We ran SCAN+rVV10 on Sb$_{3}$Ga$_{3}$N$_{5}$As (#156) (at 1 gigapascals) and found that its density of states within about 0.4 eV of the Fermi energy is 0.213 states/eV per atom. We ran LDA on HgInTeI (P3m1) and found that its enthalpy of formation is -0.40 eV atom⁻¹. When NbSr$_{2}$AlO$_{6}$ (#123) is calculated with MACE-MPA-0 (machine-learned potential), the volume is 12.5 A^3/atom. When CrAu3 (Pm-3m) (+1% biaxial strain in the (001) plane) is calculated with HSE06, the calculated bandgap is 0.00 eV. We ran PBEsol on Co$_{6}$UGe$_{6}$ (#191) and found that its lattice parameter along the a axis is 5.024 angstrom, its cell length c is 7.806 angstrom, its density is 9.997 g/cm3 and its mean nearest-neighbour distance is 2.444 angstrom. We ran PBEsol on HgCdMgS$_{3}$ (#20) and found that its bulk modulus B is 60 GPa. When Hg$_{2}$ZrSb (#119) (biaxial ε$_{∥}$ = -2.4%, (001) plane) is calculated with r2SCAN, the volume is 21.9 A^3/atom. When AgSrBaSb (#216) is calculated with HSE06, the calculated bandgap is 0.41 eV.